According to DFT-r2SCAN, an O atom (bonded to 2 In and 1 Zn; 3.85 Å from the defect) at interstitial H (charge -1; as H on metal; nearest metals In at 1.8 Å, Ga at 2.7 Å, Zn at 2.8 Å, Ga at 3.1 Å and In at 3.3 Å) in InGaZnO4 (amorphous, low density, 4.75 g/cm³) (remark: not checked against measurements; a learned potential made the glass; usually not the lowest form at this charge; without the cell's charged background, about 0.2 eV higher per unit of positive charge; with the core hole its sign may differ) has a ΔE_B(O 1s, initial state) with respect to the pristine-film O average of -0.30 eV and an initial-state O 1s core-level binding energy shift relative to the same atom in the defect-free structure of -0.02 eV.